rev-vdW-DF2 gives monoclinic Pd₂Se₃S (P2₁) (+1% (001) biaxial strain) a longest Pd–X distance (X = first-shell neighbor) of 2.513 Å and an εzz (z normal to the (001) plane) of -2.404 %.
PBEsol gives PdNi3Si4 (Pm) (+0.75% biaxial strain in the (001) plane) a longest Pd–X distance (X = first-shell neighbor) of 2.751 Å and an εzz (z normal to the (001) plane) of -0.709 %.
PBEsol predicts that orthorhombic Pt₃PdSi₄ (Pmc2₁) has a longest Pd–X distance (X = first-shell neighbor) of 2.899 Å.
PBE gives orthorhombic Ag₂PdO₂ (Immm) (at 2 GPa) a longest Pd–X distance (X = first-shell neighbor) of 2.057 Å and a ΔV/V0 of -2.459 %.
PBEsol gives monoclinic Pd₂Ni₂SiGe₃ (Pm) (+1% (001) biaxial strain) a longest Pd–X distance (X = first-shell neighbor) of 2.912 Å and an εzz (z normal to the (001) plane) of -1.142 %.
PBE predicts that orthorhombic CoPtPdZn (Pmm2) (+2% (100) biaxial strain) has a longest Pd–X distance (X = first-shell neighbor) of 2.914 Å and an εzz (z normal to the (100) plane) of -1.357 %.
PBE predicts that orthorhombic Ce₄AuPdCu₂ (Pmmm) has a longest Pd–X distance (X = first-shell neighbor) of 3.243 Å.
PBEsol gives orthorhombic La₂PdCoSi₄ (Amm2) (at 16 GPa) a longest Pd–X distance (X = first-shell neighbor) of 2.406 Å and a ΔV/V0 of -11.00 %.